{"formula": "rutile TiO2", "case": "(110) film strained 25% of the way to the lattice of MoO2, space group Imma, the ideal rutile cell's axes a ≤ b", "xc": "r2SCAN+rVV10", "remark": "not checked against measurements", "unit-cell edge length a [Å]": 4.626, "unit cell parameter b [Å]": 4.626, "cell parameter along the c axis [Å]": 2.908, "V/f.u. [Å^3]": 31.11, "max. cell-angle deviation from 90° [°]": 0.6}
{"formula": "the gas-phase dissociative electron attachment e⁻ + SiH2FBr → SiH2Br⁻ + F", "xc": "CCSD(T)//ωB97X-D3(BJ)", "remark": "not checked against measurements", "thermochemical threshold Eth(0 K) [eV]": 4.54}
{"formula": "the reaction COOH* → CO* + OH* on N/Ti-terminated TiN(100)", "xc": "harmonic transition-state theory on optB88-vdW//rev-vdW-DF2", "remark": "the same calculation in rev-vdW-DF2 missed its lab check on barriers; the saddle is mainly another motion than the bond's breaking", "log10 kf(200 °C) in s⁻¹": 8.8, "log10 kf(300 °C) in s⁻¹": 9.4, "log10 kf(400 °C) in s⁻¹": 9.9, "log₁₀(k_−1/s⁻¹), reverse step, per site with θ = 1 for each reacting adsorbate, T = 300 °C": 2.9}
{"formula": "gaseous 4-MeC6H4NH2", "case": "name: 4-methylaniline", "xc": "PBE0-D3(BJ)//ωB97X-D3(BJ)", "vertical IP [eV]": 7.56, "adiabatic ionization potential [eV]": 7.21}
{"formula": "gaseous NiHI", "case": "name: hydridoiodonickel", "xc": "ωB97X-D3(BJ)", "Ni Hirshfeld charge [e]": 0.34, "H Hirshfeld charge [e]": -0.12, "I Hirshfeld charge [e]": -0.23, "spin population (Hirshfeld) of the nickel atom": 1.78, "spin population (Hirshfeld) of the hydrogen atom": 0.09, "spin population (Hirshfeld) of the iodine atom": 0.13}
{"formula": "gas-phase dissociative ionization e⁻ + Al(acac) → Al⁺ + acac + 2 e⁻", "case": "acac: acetylacetonato", "xc": "CCSD(T)//ωB97X-D3(BJ)", "remark": "not checked against measurements", "thermochemical threshold Eth(0 K) [eV]": 11.13}
{"formula": "O vacancy near the SiO2/polar-GaN interfaces", "case": "6.1 Å into the amorphous SiO2 from interface 1, the Ga face, (0001), of GaN against SiO2, total charge 0, reaction: Si-Si + H2O → Si-OH + H-Si", "xc": "HSE06 + transition-state theory with a kT/h prefactor", "remark": "one path at one site in one model; may include a change elsewhere in the stack; not checked against measurements", "log10 of the forward rate constant (s⁻¹) from the ZPE-corrected barrier at 125 °C": 2.6, "log10 of the forward rate constant (s⁻¹) from the ZPE-corrected barrier at 400 °C": 7.0, "log10 of the backward rate constant in s⁻¹, including ZPE correction, at 125 °C": -32.2, "log10 of the backward rate constant in s⁻¹, including ZPE correction, at 400 °C": -13.6}
{"formula": "zinc-blende gallium arsenide", "sg": "F-43m, No. 216", "case": "W dopant on a Ga site, charge +1, 2 unpaired electrons", "xc": "PBEsol", "on-site IFC of W (isotropic) [eV/Å²]": 17.6}
{"formula": "gas-phase dissociation SnMe2Et → SnMeEt + CH3", "xc": "CCSD(T)//ωB97X-D3(BJ)", "remark": "not checked against measurements", "BDE at 0 K [eV]": 1.65}
{"formula": "gaseous GeMe(NMe2)", "case": "name: (dimethylamido)(methyl)germanium", "xc": "ωB97X-D3(BJ)", "zero-point vibrational energy [eV]": 3.236}
{"formula": "gas-phase dissociative electron attachment e⁻ + GaH(NMe3) → Ga(NMe3) + H⁻", "xc": "PBE0-D3(BJ)//ωB97X-D3(BJ)", "remark": "not checked against measurements", "thermochemical threshold Eth(0 K) [eV]": 2.16}
{"formula": "gas-phase ion-pair formation e⁻ + HfMeF2 → HfF2⁺ + CH3⁻ + e⁻", "xc": "CCSD(T)//ωB97X-D3(BJ)", "remark": "not checked against measurements", "thermochemical threshold Eth(0 K) [eV]": 10.62}
{"formula": "gas-phase dissociative ionization e⁻ + SiMe2(CF3) → SiMe2⁺ + CF3 + 2 e⁻", "xc": "B2GP-PLYP-D3(BJ)//ωB97X-D3(BJ)", "remark": "not checked against measurements", "thermochemical threshold Eth(0 K) [eV]": 10.33}
{"formula": "the gas-phase dissociative ionization e⁻ + HfCpBr → HfCp + Br⁺ + 2 e⁻", "xc": "CCSD(T)//ωB97X-D3(BJ)", "remark": "not checked against measurements; a ground state's spin is unsure; spin-contaminated", "thermochemical threshold Eth(0 K) [eV]": 16.32}
{"formula": "cyclo-CCCH2CCCHCHCH adsorbed on the Al/Ir-terminated IrAl(110) surface", "xc": "RPBE//rev-vdW-DF2", "remark": "the same calculation in rev-vdW-DF2 missed its lab check", "formation energy relative to CH4(g) and H2(g) [eV]": 12.35}
{"formula": "reaction MoCp2* + H* → Mo(Cp)* + CpH* on Mo(111)", "xc": "optB88-vdW//rev-vdW-DF2", "remark": "the same calculation in rev-vdW-DF2 missed its lab check; the saddle is only one stage's, and another may be higher; DFT didn't follow the whole path", "Ea relative to separately adsorbed reactants [eV]": 1.42}
{"formula": "amorphous oxide with a metal composition of In:Ga:Zn = 2:3:1", "case": "O atom (bonded to 1 In, 1 Ga and 2 Zn; 3.76 Å from the defect) at interstitial H (charge +1; as a hydroxyl; nearest metals Ga at 2.4 Å, Ga at 2.7 Å, In at 2.7 Å, Zn at 2.8 Å and Ga at 2.9 Å)", "xc": "r2SCAN", "remark": "not checked against measurements; a learned potential made the glass; without the cell's charged background, about 0.2 eV higher per unit of positive charge; with the core hole its sign may differ", "O 1s binding energy shift in the initial-state approximation, relative to the O mean in the pristine film [eV]": 0.27, "initial-state O 1s core-level binding energy shift relative to the same atom in the defect-free structure [eV]": 0.07}
{"formula": "bare ruthenium(0001)", "case": "inhibitor layer of C6H6 (bound by C6H6 → C6H6*), 1.57 nm² cell, 0.6 molecules per nm²", "xc": "transition-state theory on optB88-vdW//r2SCAN+rVV10", "remark": "r2SCAN+rVV10 missed its lab check on layers' densities and losses", "log10 of the molecular desorption rate constant in s⁻¹ at 150 °C": -9.4, "log10 of the molecular desorption rate constant in s⁻¹ at 250 °C": -4.4, "log10 of the molecular desorption rate constant in s⁻¹ at 350 °C": -1.0, "log10 of the molecular desorption rate constant in s⁻¹ at 450 °C": 1.4}
{"formula": "amorphous oxide with a metal composition of In:Ga:Zn = 3:2:1", "case": "Zn atom (bonded to 4 O; 3.34 Å from the defect) at an O vacancy (charge 0; the missing O was bonded to 3 In and 1 Ga; nearest metals In at 1.4 Å, Ga at 2.1 Å, In at 2.3 Å, In at 2.6 Å and Zn at 3.3 Å)", "xc": "LAK on r2SCAN geometries", "remark": "such values missed their lab check; a learned potential made the glass; it may ionize in a larger cell", "C_Q(⁶⁷Zn) [MHz]": 24.5}
{"formula": "Si2H6 adsorbed on Si0.5Ge0.5(100)-(2×1), with one Cl on each dimer atom", "case": "coverage 0.82 per nm², reacted: split into SiH3Cl (with Cl from the surface, unbound) and SiH3 (on Ge), 1 Si-Si bond opened", "xc": "r2SCAN+rVV10", "remark": "not checked against measurements; one random arrangement of the alloy; other products may be lower", "E_ads for reactive adsorption from the gas phase (negative if exothermic) [eV]": -0.91}
{"formula": "an extra Pb atom in amorphous Al2O3", "case": "mean over cells' lowest sites", "xc": "PBEsol on r2SCAN geometries", "remark": "not checked against measurements; a learned potential made the glass; charge or spin leaves the guest in some cells; this method may prefer other sites", "ε(+2/0) − Ev [eV]": 2.52}
{"formula": "Si(100)-(2×1), with one H on each dimer atom, after replacing 0.8 H per nm² by Cl", "case": "1.18 nm² cell", "xc": "r2SCAN+rVV10", "remark": "from a provisional projection", "bond-averaged Cl-Si ICOHP for added Cl atoms with Si coordination number 1 [eV]": -6.87, "mean Cl-Si bond order (ICOBI) for added Cl bonded to 1 Si": 0.87}
{"formula": "gaseous MoI4", "case": "name: molybdenum tetraiodide", "xc": "ωB97M-V//ωB97X-D3(BJ)", "contribution of molybdenum 4d atomic orbitals to the molecular orbital holding the excess electron in the relaxed anion [%]": 57, "contribution of iodine 5p atomic orbitals to the molecular orbital holding the excess electron in the relaxed anion [%]": 39, "rms radius of the added electron's orbital at the anion equilibrium geometry [Å]": 2.1}
{"formula": "W substituting for Hf at the 180° domain wall on (010) in ferroelectric orthorhombic (Pca2_1) HfO2", "case": "with the tetragonal pattern kept and the polar layers in register, charge +2, defect at (0, 0, 0) of the non-polar parent's cell, one defect per 53 Å² of wall, wall moving with oxygen staying in its cation tetrahedron", "xc": "r2SCAN on r2SCAN+rVV10 geometries", "remark": "not checked against measurements", "energy barrier for moving the defect-free domain wall over the same wall area [eV]": 0.282}
{"formula": "amorphous oxide with a metal composition of In:Ga:Zn = 2:2:1", "case": "Ga atom (bonded to 4 O; 3.26 Å from the defect) at interstitial H (charge +1; as a hydroxyl; nearest metals Ga at 2.3 Å, Ga at 2.5 Å, Ga at 2.5 Å, In at 2.6 Å and Zn at 3.0 Å)", "xc": "r2SCAN", "remark": "not checked against measurements; a learned potential made the glass; without the cell's charged background, about 0.2 eV higher per unit of positive charge; with the core hole its sign may differ", "Ga 1s binding energy shift in the initial-state approximation, relative to the Ga mean in the pristine film [eV]": 0.27, "initial-state Ga 1s core-level binding energy shift relative to the same atom in the defect-free structure [eV]": 0.20}
{"formula": "β-Si3N4(0001) with 6.0 NH2 and 6.0 NH per nm²", "case": "C atom (in C2H6ClSi; bonded to 3 H and Si; one of 2 alike) of the adsorbed product of the step N-H* + SiMe3Cl → N-SiMe2Cl* + CH4, coverage 0.67 per nm²", "xc": "r2SCAN ΔSCF on r2SCAN+rVV10 geometries", "remark": "its lab check passed, but had no case like this; the product may have lower forms", "C 1s binding energy (referenced to the vacuum level of the adsorbate-free surface, calibrated to one measured line) [eV]": 288.51}
{"formula": "gaseous CH3CF2CH3", "case": "name: 2,2-difluoropropane", "xc": "r2SCAN-D4//ωB97X-D3(BJ)", "adiabatic ionization potential [eV]": 10.75}
{"formula": "gaseous BMe2(OAc)", "case": "name: (acetato)dimethylborane", "xc": "binary-encounter-Bethe (BEB) theory on Hartree-Fock orbitals with an ωB97M-V threshold", "remark": "not checked against measurements", "total ionisation cross section σ_ion for 100 eV electrons [Å²]": 13.9, "total ionisation cross section σ_ion for 200 eV electrons [Å²]": 11.4, "total ionisation cross section σ_ion for 500 eV electrons [Å²]": 6.87, "total ionisation cross section σ_ion for 1000 eV electrons [Å²]": 4.21}
{"formula": "Al3Ni5", "sg": "Cmmm, No. 65", "case": "Cl dopant on a Ni site, the 2a Ni site, with the a axis shorter than b", "xc": "r2SCAN", "remark": "not checked against measurements", "formation energy relative to the most stable Cl site in the extreme Ni-rich limit, where a native defect has zero formation energy [eV]": 0.81, "formation energy relative to the most stable Cl site in the extreme Al-rich limit, where a native defect has zero formation energy [eV]": 0.15, "formation energy above that of the most favorable Cl site, for chemical potentials at the middle of their allowed range [eV]": 0.36}
{"formula": "the second transition state in the aqueous cleavage of the Ge-O bond of Ge(OH)3-OSiH3 (a cluster model of SiGe's oxide) by HCl", "case": "3 further explicit waters, etchant at 1 mol/L, its parts already together, associative path; at this point: 2 H transfers", "xc": "ωB97M-V/SMD//B3LYP-D4", "Wiberg bond index of the Ge–O bond to the leaving group": 0.44, "IAO partial charge of the central Ge [e]": 1.60, "IAO partial charge of the leaving oxygen atom [e]": -0.89}
{"formula": "an isolated pair of neutral Mn and W atoms", "case": "lowest electronic state found, spin-unrestricted", "xc": "scalar-relativistic Hartree-Fock", "remark": "unlike r2SCAN's", "Nα − Nβ at R = 0.4 Å": 5, "Nα − Nβ at R = 0.7 Å": 1}
{"formula": "Mo(NH)F4* → Mo(HF)NF3* on the Mo/N-terminated β-Mo2N(001) surface", "xc": "harmonic transition-state theory on RPBE//rev-vdW-DF2", "log10 kf(200 °C) in s⁻¹": 2.2, "log10 kf(300 °C) in s⁻¹": 4.1, "log10 kf(400 °C) in s⁻¹": 5.5, "log10(k_rev/s⁻¹) at 300 °C": 11.8}